Simulation summary

RPBE//r2SCAN+rVV10 gives the reaction Mn* + 2 Cl* + 2 HI(g) → Mn vacancy + MnI2(g) + 2 HCl(g) at a top Mn atom (originally bonded to 5 Cl) on (10-14) MnCl₂ surface (1.58 nm² supercell) (remark: r2SCAN+rVV10 missed its lab check on which materials etch) an overall reaction energy per atom removed of 0.84 eV.
r2SCAN+rVV10 on r2SCAN geometries predicts that brittle cleavage on a (10-10) plane containing an interstitial nickel layer in AlN (P6₃mc, no. 186) (wurtzite, 1.62 Ni atoms/nm² (1 per 4 primitive surface cells), charge-neutral supercell, cleaved across an interlayer spacing of 1.79 Å, both faces terminated by Al and N) (remark: not checked against measurements; may be of another magnetic state; may depend on the slab's thickness) has a change in the relaxed work of separation per Ni atom (its segregation energy from the crystal to the new surface, negative if it embrittles) of -3.12 eV, a relative change in the relaxed work of separation (from the pure crystal's) of -15.5 % and a relaxed work of separation (both faces together) of 4.43 J/m².
ωB97M-V/SMD//B3LYP-D4 gives the aqueous cleavage of the Si-O bond of SiF3-OZr(OH)3 (a cluster model of a silicate of Zr) by H3PO4 (3 further explicit waters, etchant at 1 mol/L, associative path) (remark: this method missed its lab check; no saddle was found, so a constrained structure stands in for it; includes the metal's uptake of water; the metal may hold too few waters; forms with a further bridge, which can be much lower, were left out) an electronic energy of the third transition state relative to the separated reactants (Si-O breaks) of -77.2 kJ/mol.
PBEsol gives interstitial O at the Σ5 (310)[001] symmetric tilt grain boundary in bcc Mo (GB coverage: 1 O/(0.31 nm²), loading: tension along the GB normal, T: 0 K, lateral lattice: fixed, bicrystal: 52 sites, min. width: 5.2 Å, GB spacing: 13 Å) (remark: not checked against measurements; a rearranged structure's, as it gave way in part first, so it may depend much on the loading steps; usually a few % past an instability) an ideal tensile strength (the highest normal stress) of 29.2 GPa.
HSE06 on r2SCAN geometries predicts that an O atom (neighbours Ga at 1.90 Å (which has 3 O), Zn at 1.97 Å (4 O), Zn at 2.09 Å (5 O), Zn at 2.20 Å (4 O); 2.43 Å from the defect) at an O vacancy with one H 2.3 Å away (charge 0; as H on metal; the missing O was bonded to 1 Ga and 2 Zn; the metals nearest to the vacant site are Ga at 1.7 Å, Zn at 1.8 Å, Zn at 2.2 Å, Zn at 2.6 Å and Ga at 3.2 Å) in amorphous 1:3:6 indium-gallium-zinc oxide (remark: a learned potential made the glass; this form is never the stable one in HSE06) has a net s spin on the atom (in its PAW sphere) of 0.001 electrons and a net p spin on the atom (in its PAW sphere) of 0.032 electrons.
harmonic transition-state theory on RPBE//rev-vdW-DF2 gives the Hf(NH₂)I* fragmentation step giving HfI* + NH₂* on a HfN(100) slab with an Hf/N mixed termination a log10 of the forward rate constant in s⁻¹ (200 °C) of -3.9, a log10 of the forward rate constant in s⁻¹ (300 °C) of -1.0, a log10 of the forward rate constant in s⁻¹ (400 °C) of 1.1 and a log10 of the backward rate constant in s⁻¹ (300 °C, per site at unit coverages) of 11.0.
r2SCAN+rVV10 with HSE06 band edges predicts that the palladium interstitial (Pdᵢ) in hexagonal CdS (remark: a lower state may be missing) has a zero phonon line (electron capture at charge +1) of 1.41 eV, a relaxation energy (electron capture at charge +1) of 0.40 eV, a mean phonon energy (electron capture at charge +1) of 27 meV, a lower bound on the Huang Rhys factor (electron capture at charge +1) of 15.0, a classical barrier to nonradiative capture (electron capture at charge +1) of 0.64 eV and an emission width at 300 K (electron capture at charge +1) of 0.35 eV.
PBEsol on r2SCAN+rVV10 geometries gives a shorted capacitor of wurtzite Al0.67Sc0.33N (0001) on Mo(110) and under Ti-ended TiN(111) (8 cation planes thick, ordered alloy with zigzag chains of the rarer cation, bcc Mo and rock-salt TiN strained to fit the film, abrupt single-domain model, at the top electrode) (remark: the same calculation in r2SCAN+rVV10 missed its lab check; the top electrode is strained by up to 5.6%; includes any change in the interface's bonding) a change in the electron barrier on polarization switching (pointing away from the electrode minus toward it) of -0.99 eV.
RPBE gives 3-atom In cluster on the Ag(111) surface (lowest-energy structure found, unreacted with the surface) (remark: the same calculation in r2SCAN+rVV10 missed its lab check) a binding energy per atom against isolated adatoms (positive if bound) of 0.14 eV, an energy to detach one atom as an isolated adatom of 0.29 eV and a binding energy per atom against free atoms (positive if bound) of 1.85 eV.
r2SCAN+rVV10 predicts that Me3SiCl on pristine NiO(100) (molecular adsorption, coverage 0.73 nm⁻²) (remark: not checked against measurements; no Hubbard U) has an adsorption energy (negative if bound) of -0.79 eV.
HSE06 predicts that an O vacancy in amorphous Ga-Zn oxide (Ga:Zn = 1:2) (mean over 8 sites with 1 Ga + 2 Zn around the O site) (remark: a learned potential made the glass; not checked against measurements) has a lowest single-hop barrier (charge +2, the vacancy moves) of 0.90 eV.
r2SCAN+rVV10 predicts that a gain peak (mostly the O-H stretch of OH bonded to Ge) in the infrared difference spectrum (after less before, reacting groups only, field normal to the surface, 20 cm-1 line width) of the step O-H* + HfCl4 → O-HfCl3* + HCl on Ge(100)-(2×1), with one OH and one H on each dimer, and every OH on the same side of the row (1.3 nm² cell) (remark: not checked against measurements; the product may have lower forms) has an infrared intensity gained (per cell, as that of one line of the same height) of 5.3 km/mol.
r2SCAN gives In on Hf's site near the interface of amorphous HfO2 on amorphous In2O3 (1.3 Å into the amorphous HfO2 from interface 1, at a site bonded to 6 O) (remark: one site in one model; shallow levels aren't counted) a stable charge with the Fermi level at the VBM of amorphous In2O3 of 1 e and a stable charge with the Fermi level at the CBM of amorphous In2O3 of -1 e.
HSE06-D3(BJ) on r2SCAN+rVV10 geometries predicts that one Se atom on free-standing monolayer 1H-WSe2 with two Se vacancies, one in each face and as close as they can be (remark: r2SCAN+rVV10 missed the one such barrier measured; bonds of the sheet break open; changing places with one of the sheet's atoms may be far easier; partly strain, at r2SCAN+rVV10's lattice constant) has an energy relative to the free atom (at the transition state for passing through) of -3.08 eV and an energy relative to an adatom on the pristine sheet (at the transition state for passing through) of -1.67 eV.
HSE06 gives Ag on Ga's site in Ga3AlP4 (P-43m) (an ordered alloy) (remark: less sure for a partly filled d or f shell; a charge may not be stable) a transition level above valence band (+1/0) of 0.03 eV and a transition level below conduction band (+1/0) of 2.26 eV.
PBEsol + non-self-consistent spin-orbit coupling on rescaled r2SCAN geometries gives a freestanding 0.7 nm (100) film of Ru₂Si (Pnma, no. 62) (16-atomic-layer slab, both surfaces Ru-terminated, unrelaxed spacing of 0.18 Å to the subsurface Si layer, T = 300 K, transport along [001]) (remark: not checked against measurements; functionals differ widely on its moments) a ballistic conductance per width (Fermi level shifted by -0.2 eV) of 3.46 G₀/nm, a ballistic conductance per width (Fermi level shifted by -0.1 eV) of 2.54 G₀/nm, a ballistic conductance per width (Fermi level shifted by +0.1 eV) of 3.35 G₀/nm and a ballistic conductance per width (Fermi level shifted by +0.2 eV) of 2.60 G₀/nm.
PBEsol + non-self-consistent spin-orbit coupling on rescaled r2SCAN geometries gives a freestanding 1.83 nm (112) film of Pt₂Si (I4/mmm, no. 139) (9 atomic layers thick, [11-1] transport direction, T = 300 K) (remark: not checked against measurements) a ballistic conductance per width (Fermi level shifted by -0.2 eV) of 10.5 G₀/nm, a ballistic conductance per width (Fermi level shifted by -0.1 eV) of 11.4 G₀/nm, a ballistic conductance per width (Fermi level shifted by +0.1 eV) of 11.9 G₀/nm and a ballistic conductance per width (Fermi level shifted by +0.2 eV) of 11.6 G₀/nm.
RPBE on r2SCAN geometries gives substitutional iridium (Ir_Nb) in Nb (Im-3m, no. 229) (remark: not checked against measurements) a solution energy (against bulk Ir) of -1.75 eV.
r2SCAN on HSE06 geometries gives the chlorine-carbon pair (Cl_O–C_O) in monoclinic ZrO₂ (charge 0, spin 1/2, on the O site with 4 Zr at a mean 2.21 Å and the O site with 3 Zr at a mean 2.09 Å, about C1 symmetry, nucleus: Zr with 6 O at 2.07 to 2.36 Å and 1 C at 2.21 Å, 2.21 Å from the atom with the most spin) (remark: this charge is never the stable one) a quadrupole coupling eQVzz/h of ⁹¹Zr of -26.7 MHz and a net spin on the atom (in its Voronoi cell) of 0.093 electrons.
r2SCAN on HSE06 geometries predicts that the hydrogen-silicon pair (Hᵢ–Si_Hf) in zircon-type HfSiO₄ (charge +2, spin 1/2, about C1 symmetry, nucleus: O with 1 Si at 1.67 Å and 1 Hf at 2.15 Å, with the most spin) has a quadrupole coupling eQVzz/h of ¹⁷O of -10.2 MHz and a net spin on the atom (in its Voronoi cell) of 0.635 electrons.
PBEsol + non-self-consistent spin-orbit coupling on rescaled r2SCAN geometries predicts that a freestanding 1.87 nm (01-11) film of Ta₂N (P-3m1, no. 164) (24-atomic-layer slab, both surfaces Ta-terminated, unrelaxed spacing of 0.18 Å to the subsurface N layer, T = 300 K, transport along [2-1-10]) (remark: not checked against measurements) has a ballistic conductance per width of 13.4 G₀/nm, a ballistic conductance per cross-sectional area of 0.557 ×10¹⁵ S/m², a ratio to the bulk's ballistic conductance per area of 0.851 and a ratio to the bulk's conductivity (at the same constant relaxation time) of 0.564.
r2SCAN+rVV10 gives a ferroelectric o-phase (Pca21) Hf₀.₅Zr₀.₅O₂ (001) layer between two grounded N-terminated TiN (111) contacts (cation-ordered alloy, 8 cation planes thick, rocksalt TiN coherently strained to the film, sharp interfaces, no domain walls, P with respect to cubic fluorite, hydrogen excess of 1/2 per outermost cation at the upper interface, P toward that interface) (remark: not checked against measurements; an electrode reconstructed; an electrode reconstructed in the reference capacitor) a shift of the top interface's electron barrier from the stoichiometric interface's of -0.33 eV.
DD-PBE0 on HSE06 geometries predicts that La on Al's site next to Y on Al's site in alpha-Al2O3 (R-3c) (charge +2, spin 1, about C1 symmetry, nucleus: La with 10 O at 2.14 to 2.97 Å, part of the defect, 4.21 Å from the atom with the most spin) has a net spin on the atom (in its Voronoi cell) of 0.043 electrons.
RPBE gives boron hopping between interstitial positions in Ni (Fm-3m, no. 225) (FM, at the highest saddle point for 3D diffusion, B coordinated by 6 Ni) a shortest B-Ni distance of 1.76 Å, a distance of B from the nearest ideal Ni site of 1.26 Å and a length of B's hop of 2.51 Å.
r2SCAN+rVV10 gives the reaction I* + H* → HI(g) (recombinative desorption) at two neighbouring top atoms (Si-I and Ge-H) on otherwise H-covered Si(111) (1.15 nm² cell) a zero-point correction to the reaction energy (to the separated products) of -0.09 eV.
harmonic transition-state theory on r2SCAN+rVV10//rev-vdW-DF2 gives the reaction Si3H8* → SiH3SiH2SiH2* + H* on Ru/Si-terminated CsCl-type RuSi(110) precovered with 2.1 tmm per nm² (0.97 nm² cell, tmm: trimethylenemethane) (remark: the same calculation in rev-vdW-DF2 missed its lab check on clean surfaces' barriers; an adsorbate has partly split; it may split as it lands) a log10 of the forward rate constant in s⁻¹ (200 °C) of -0.1, a log10 of the forward rate constant in s⁻¹ (300 °C) of 2.1 and a log10 of the forward rate constant in s⁻¹ (400 °C) of 3.6.
DD-PBE0 on HSE06 geometries gives the vacancy-yttrium pair (V_O–Y_Hf) in o-HfO₂ (Pca2₁, no. 29) (charge 0, spin 1/2, on the O site with 3 Hf at a mean 2.10 Å, about C1 symmetry, nucleus: O with 4 Hf at 2.09 to 2.33 Å, 2.2 Å from the atom with the most spin) (remark: the electron may be partly the host's own) an isotropic ¹⁷O hyperfine coupling a of -15.9 MHz, an axial ¹⁷O hyperfine coupling b (A∥ = a + 2b) of -4.84 MHz and a net spin on the atom (in its Voronoi cell) of 0.075 electrons.
CCSD(T)//ωB97X-D3(BJ) gives the gas-phase dissociative electron attachment e⁻ + SnMe2(CF3) → SnMe(CF3)⁻ + CH3 (remark: not checked against measurements) a thermochemical threshold energy at 0 K of 0.07 eV.
CCSD(T) with measured sublimation enthalpies and rev-vdW-DF2's formation energy of the solid gives the reaction 5 MoO2Cl2(g) + 18 SiH3N(CH3)2(g) → Mo5Si3(s) + 18 HN(CH3)2(g) + 5 SiCl2(g) + 10 SiO(g) + 18 H2(g) a reaction enthalpy at 298 K of 11.44 eV.
RPBE ΔSCF on r2SCAN+rVV10 geometries gives an N atom (bonded to 2 C and Hf) of intact adsorbed Hf(NEtMe)4 on bare TiN(100) (coverage 0.56 per nm²) (remark: not checked against measurements; the hole is probably overscreened in this small cell; a charge-transfer final state, so the main line may lie higher) a core-level N 1s binding-energy shift (relative to N bonded to 2 C and Hf in gaseous Hf(NEtMe)4, after adding the adsorbate-free surface's work function) of -1.41 eV.
r2SCAN+rVV10//rev-vdW-DF2 gives N(CH₃)₂* dissociation to CH₃NCH₂* + H* over Si-precovered, Si-terminated Mo₃Si(110) (11.8 adatoms/nm²) (supercell area of 1.35 nm²) (remark: the same calculation in rev-vdW-DF2 missed its lab check on clean surfaces' barriers; the surface itself rearranges; the barrier may be too low, as DFT didn't follow the whole path) an activation barrier from the adsorbed reactant of 1.59 eV and a reverse activation barrier from the separately adsorbed products of 1.67 eV.
LAK on r2SCAN geometries gives an O atom (bonded to 3 Ga; 4.00 Å from the defect) at an O vacancy holding one H (charge -1; as H on metal; the missing O was bonded to 3 Ga; nearest metals Ga at 1.4 Å, Ga at 1.7 Å, Ga at 2.1 Å, Ga at 3.1 Å and Ga at 3.5 Å) in a-Ga₂O₃ (remark: such values missed their lab check; a learned potential made the glass; metals trap two of the electrons) a quadrupole coupling C_Q of ¹⁷O of 5.19 MHz.